Calculated properties

compound & space group & system & theory & remark & result \\
\hline
La2Ni3Si2 & C2/m & (100) surface, 9.5 Å film & HISS+SOC & - & calculated E_gap 0.00 eV \\
Ta3NbW2Ru2 & Pmm2 & neutral Ru vacancy, 32-atom cell, from the pure elements & HSE06 & doubtful: it includes the strain energy of another functional's geometry & formation enthalpy 3.26 eV \\
Hf3Si2 & P4/mbm, No. 127 & Au dopant on a Si site, site fraction 1/12 & vdW-DF2 & - & ΔE_sub 1.00 eV \\
BaAu2BiSb & P4/nmm, No. 129 & - & r²SCAN & - & density of states within about 0.2 eV of the Fermi energy 0.397 states/eV per atom \\
Au3Sn2Sb2 & C2/m, No. 12 & (110)-oriented surface, film thickness 8.1 Å & BLYP & doubtful: it includes the strain energy of another functional's geometry & E_surf 0.12 J m⁻² \\
Ra2CdBi2 & C2/c, No. 15 & Li dopant on a Cd site, site fraction 1/6 & HSE06 & doubtful: it includes the strain energy of another functional's geometry & ΔE_sub -0.13 eV \\
Mg2Cr2O7 & - & slab model of the (110) surface, slab thickness of about 15 Å, indexed in the ordered cell, O atoms nearest the surface replaced with Se & r²SCAN & - & E_vac − E_VBM 5.59 eV \\
SrS3 & Aea2 & (010) surface, 8.1 Å film & optB88-vdW & - & E_vac − E_VBM 5.25 eV \\
cesium trichlorocobaltate(II) & P63/mmc, No. 194 & Cu dopant on a Co site, dopant: Cu, 25% & GGA-PBEsol & - & density of states within about 0.4 eV of the Fermi energy 0.707 states/eV per atom; spin polarization P close to the Fermi level -52.62 %; cell spin magnetic moment 8.975 μB; largest local spin magnetic moment μ_spin 2.464 μB \\
Au3Sn2Ge2 & C2/m & (001) surface, 18.7 Å film & vdW-DF3-opt2 & doubtful: it includes the strain energy of another functional's geometry & E_surf 0.98 J m⁻² \\
polar orthorhombic zirconium oxide & - & In dopant on a Zr site, site fraction 1/8 & HSE06 & - & cell spin magnetic moment 1 μB \\
ordered Cd0.625Hg0.375S & P3m1, No. 156 & - & HSE12 & - & calculated largest energy gap near the Fermi level 1.554 eV; calculated energy of the lowest unoccupied state relative to the highest occupied state 1.554 eV \\